DFT results

Task: estimate the PBEsol+DMFT result for a (0001)-oriented film of Co$_{3}$Pd (thickness t ≈ 8 Å).
Answer: largest persistent d-electron local moment in the paramagnet 1.453 μ_B, largest instantaneous d-electron local moment 1.834 μ_B and quasiparticle mass enhancement 3.741

Q: What does DFT (LDA) give for MnNiP(100) surface (P4/nmm, No. 129) (slab thickness = 8.4 Å)?
A: The total magnetic moment per atom is 1.08 μB/atom.

Task: estimate the DFT (PBEsol) result for the point defect Ca$_{\mathrm{Ti}}$ in LiNbO3-type magnesium titanium trioxide (1/8 substitution).
Answer: total spin moment per cell 2 μ_B and maximum site-projected spin moment 0.444 μ_B

Task: estimate the DFT (r2SCAN) result for Te substituting for Al in MgAl2O4 (I41/amd) (1 in 8).
Answer: total spin moment per cell 0.999 μ_B and maximum site-projected spin moment 0.375 μ_B

Task: estimate the DFT (PBEsol) result for hexagonal IrCsS2(11-20) (P63/mmc, #194) (9.4 Å thick).
Answer: electron affinity 2.60 eV

Task: estimate the hybrid DFT (HSE06) result for Sn$_{5}$Se$_{5}$S(100) surface (C2/m, No. 12) (slab thickness = 6.1 Å) (remark: doubtful: it includes the strain energy of another functional's geometry).
Answer: surface energy γ 0.53 J m-2

Q: What does DFT (r2SCAN) give for La$_{2}$Rh$_{2}$In(100) surface (P4/mbm, No. 127) (slab thickness = 7.6 Å)?
A: The mean density of states in a window of roughly ±0.2 eV centred on E$_{F}$ is 0.436 states/eV per atom.

Task: estimate the MGGAC result for SbP3 (R3).
Answer: calculated energy band gap 1.31 eV